Calculations on the point defect Se_Bi in AsBBiIn (R3m) (25% Se-doped) with r²SCAN (remark: doubtful) yield a density of states within about 0.4 eV of the Fermi level of 0.175 states/eV per atom. Calculations on the point defect Au_Pd (site 2 of 4) in ordered PdSi0.25Ge0.75 (P2_1/m) (6.25% Au-doped) with r²SCAN yield a density of states within about 0.4 eV of the Fermi level of 0.279 states/eV per atom. Calculations on the point defect Pb_Pt in L12-ordered Fe3Pt (1/8 substitution) with DFT-LDA yield a density of states within about 0.4 eV of the Fermi level of 1.290 states/eV per atom, a spin polarisation near the Fermi level of -15.75 %, a net spin moment of the cell of 59.53 μB and a largest spin moment on one atom of 2.387 μB. Calculations on Sb substituting for Ge in GeCu2O4 (Fddd) (1 in 4) with GGA-PBEsol yield a density of states within about 0.4 eV of the Fermi level of 0.484 states/eV per atom.